crystal & system & functional & remark & site-averaged aa component of the La Born effective charge tensor [e] & average La Born charge Z* parallel to b [e] & avg. La Born effective charge (BEC, cc component) [e] & site-averaged aa component of the Ti Born effective charge tensor [e] & average Ti Born charge Z* parallel to b [e] & avg. Ti Born effective charge (BEC, cc component) [e] \\
\hline
anatase cell of 16 TiO$_{2}$ units in which lanthanum replaces 1 of the titanium atoms and chlorine replaces 1 of the oxygen atoms & minimum-energy configuration among those examined, symmetry P1, at zero applied stress, ideal anatase axes ordered a ≤ b & PBEsol on r2SCAN+rVV10 geometries & not checked against measurements & 4.34 & 4.22 & 5.33 & 6.11 & 5.71 & 5.17 \\